| formula | symmetry | system | theory | elastic Debye temperature [K] |
|---|---|---|---|---|
| orthorhombic Ge2NbSi4V2 | Fmm2, orthorhombic | - | DFT-PBEsol | 628.3 |
| orthorhombic As4Ni4Y3 | Immm, orthorhombic | - | DFT-PBEsol | 393.2 |
| orthorhombic Hf4IrZn3 | Pmmm, orthorhombic | - | hybrid DFT (HSE06) | 263.8 |
| tetragonal AlAuPd2 | P4/mmm, tetragonal | - | DFT (r2SCAN) | 275.2 |
| orthorhombic ordered Hf0.5Ti0.5O2 | Cmmm, orthorhombic | on the lattice of HfGeO4 | DFT-PBEsol | 548.0 |
| BiCuO2 | R-3m | - | DFT (r2SCAN) | 218.2 |
| orthorhombic AlCuPt2 | Pmmm, orthorhombic | - | SevenNet-0 (machine-learned potential) | 215.5 |
| tetragonal Au2MgY | P4/mmm, tetragonal | - | PET-OMAD-S (machine-learned potential) | 210.1 |
| tetragonal Ge2HgMgP4 | I-4, tetragonal | - | DFT-PBEsol | 320.5 |
| CaMn2NbO6 | P1 | - | hybrid DFT (HSE06) | 509.0 |
| hexagonal AgCuRb2Te2 | P-6m2, hexagonal | - | DFT (r2SCAN) | 186.8 |
| rhombohedral CdS3TeZn3 | R3m, rhombohedral | - | N12 | 279.5 |